Within r2SCAN+rVV10, SiH3(NSi2H6) adsorbed on a full inhibitor layer of butanethiol (bound by BuSH → C4H9S* + ½ H2; 6.1 per nm²), less one molecule per cell, on clean Cu(111) (1.48 nm² supercell) is found to have a d_min(Si_molecule–H_inhibitor) of 2.77 Å, a vertical position of the precursor's Si atom relative to the topmost non-hydrogen atom of the unperturbed layer, positive above of 0.2 Å and a net Bader charge of the adsorbed molecule of 0.01 e.

The reaction Ru(chd)(CO)3 → C9H7O3Ru* + H* (by C-H scission, on the surface's metal atoms; Ru(chd)(CO)3 = tricarbonyl(1,3-cyclohexadiene)ruthenium) at a full inhibitor layer of aniline (bound by aniline → C6H6N* + ½ H2; 4.5 per nm²), less one molecule per cell, on clean TiN(100) surface (1.78 nm² supercell) was studied in r2SCAN+rVV10 (remark: not checked against measurements; other bonds change too), where its reaction energy from the separated reactants to the adsorbed products equals 0.95 eV.

Within transition-state theory on rev-vdW-DF2//r2SCAN+rVV10, the reaction [C5H7O2]* + WF6 → F* + [C5H7O2]WF5* at a full inhibitor layer of acetylacetone (enol) (bound by Hacac → C5H7O2* + ½ H2; 2.7 per nm²) on clean W(110) (supercell area 1.48 nm², p_gas = 10 Pa) (remark: not checked against measurements; the adsorbed precursor is ionized, so this holds only at about one per cell; the product can fall back, so it assumes a further step that takes 1 s; with estimated vibrations) is found to have a log10(net TOF / s⁻¹) at 250 °C, without competing reactions of -13.8, a log10(net TOF / s⁻¹) at 400 °C, without competing reactions of -13.6 and a log10(net TOF / s⁻¹) at 550 °C, without competing reactions of -13.4.

Within r2SCAN+rVV10, methoxo(methyl)bis(methylcyclopentadienyl)hafnium adsorbed on (101)-oriented α-cristobalite SiO2 capped with 4.9 Cl atoms per nm² of surface (1.63 nm² supercell) is found to have a Δμ per cell on adsorption (positive for positive end outward) of -0.25 e Å, a ZPE correction to E_ads of 0.02 eV and an entropy change on adsorption (harmonic approximation, 250 °C, 1 bar) of -199 J/(mol K).